Computed values

1. alpha-Al2O3, Hf-for-Al substitution neighboring a Hf-for-Al substitution, charge -1, spin 1/2, about Ci symmetry, nucleus: Al with 6 O at 1.74 to 2.05 Å, 3.34 Å from the atom with the most spin, mean of 2 alike: r²SCAN on HSE06 geometries (remark: the isotropic part lacks core polarization) isotropic hyperfine parameter a for ²⁷Al 21.1 MHz, b(²⁷Al) = (A∥ − A_iso)/2 1.16 MHz
2. w-AlN, Be-for-Al substitution neighboring a Ca-for-Al substitution, charge -1, spin 1/2, about C1 symmetry, nucleus: Al with 4 N at 1.85 to 1.92 Å, 1.92 Å from the atom with the most spin: HSE06 (remark: the isotropic part lacks core polarization) isotropic hyperfine parameter a for ²⁷Al -22.7 MHz, b(²⁷Al) = (A∥ − A_iso)/2 0.84 MHz
3. α-quartz GeO2 (P3121), Al on Ge's site next to Y on Ge's site, charge -1, spin 1/2, about C1 symmetry, nucleus: Al with 4 O at 1.72 to 1.81 Å, part of the defect, 1.81 Å from the atom with the most spin: HSE06 (remark: the isotropic part lacks core polarization) isotropic hyperfine parameter a for ²⁷Al -28.4 MHz, b(²⁷Al) = (A∥ − A_iso)/2 1.33 MHz
4. monoclinic ZrO2, Al-for-Zr substitution neighboring a Ta-for-Zr substitution, charge -1, spin 1/2, about C1 symmetry, nucleus: Al with 6 O at 1.86 to 2.12 Å, part of the defect, 3.77 Å from the atom with the most spin: HSE06 (remark: the isotropic part lacks core polarization) isotropic hyperfine parameter a for ²⁷Al 2.92 MHz, b(²⁷Al) = (A∥ − A_iso)/2 0.42 MHz